DFT results

r²SCAN predicts that Ag₄CaP₂ in Cmmm (remark: metallic, and in good metals electrons carry most of the heat) has a Pugh ratio (K/G) of 3.02, a speed of longitudinal sound waves of 4.25 km s⁻¹, a transverse sound velocity of 2.04 km s⁻¹, a mean acoustic wave velocity of 2.29 km s⁻¹, a TD of 259 K and a minimum lattice thermal conductivity of 0.67 W/m-K.